Computed values

| crystal | space group | theory | reflectance (450 nm) [%] | reflectance (550 nm) [%] | reflectance (633 nm) [%] | reflectance (650 nm) [%] |
|---|---|---|---|---|---|---|
| Ni8In2Sb | C2/m, No. 12 | DFT-r2SCAN | 43 | 53 | 59 | 60 |
| Mg3Pd2Ag3 | P-62m, No. 189 | DFT-r2SCAN | 57 | 70 | 85 | 86 |
| Sr2Cu3GaSn4 | P-4m2, No. 115 | DFT-r2SCAN | 49 | 54 | 52 | 52 |
| Pd5PtSn2 | Pbam | DFT-r2SCAN | 63 | 67 | 67 | 66 |
| NbPd9Sn2 | P4/mmm, No. 123 | DFT-r2SCAN | 58 | 66 | 63 | 63 |
| LiMgPdSn-type CrFeCoAl | - | DFT-r2SCAN | 48 | 60 | 61 | 60 |
| YSc2HfP4 | P2/m, No. 10 | DFT-r2SCAN | 40 | 39 | 35 | 35 |
| PaNiAs | P-6m2, No. 187 | DFT-r2SCAN | 50 | 52 | 49 | 47 |
| Hf2ZrZn3 | P4/mmm | DFT-r2SCAN | 55 | 58 | 55 | 55 |
| Y4Pd2Ag | R-3m, No. 166 | DFT-r2SCAN | 35 | 45 | 53 | 55 |
| In3Te | P63/mmc | r2SCAN+rVV10 | 69 | 69 | 69 | 69 |
| Fe3Co5 | Fmmm, No. 69 | DFT-r2SCAN | 54 | 53 | 53 | 53 |
| La2YAs3 | P-3m1 | r2SCAN+rVV10 | 34 | 33 | 36 | 36 |
| BaSrF2 | R-3m, No. 166 | DFT-r2SCAN | 20 | 28 | 36 | 37 |
| Ba2Au3P | Pmm2, No. 25 | DFT-r2SCAN | 42 | 36 | 34 | 34 |
| Y2ZnS | Cmcm, No. 63 | DFT-r2SCAN | 29 | 56 | 64 | 65 |
| Co3Ni | Pm-3m, No. 221 | DFT-r2SCAN | 58 | 57 | 64 | 66 |
| Ba2Pd4GeSb3 | P-4m2, No. 115 | DFT-r2SCAN | 23 | 51 | 60 | 61 |
| YbAgAuSi2 | I-4m2, No. 119 | DFT-r2SCAN | 43 | 43 | 44 | 43 |
| TiCo2Cu | Fm-3m | DFT-r2SCAN | 54 | 52 | 50 | 50 |
| SrAu2Ga2Sn | P-3m1, No. 164 | DFT-r2SCAN | 67 | 73 | 77 | 78 |
| La6Si2Te3Se | C2/m, No. 12 | r2SCAN+rVV10 | 30 | 29 | 28 | 28 |
| Ba5In4 | C2/m, No. 12 | DFT-r2SCAN | 47 | 48 | 50 | 50 |
| La2Ir | Pnma, No. 62 | DFT-r2SCAN | 37 | 39 | 55 | 56 |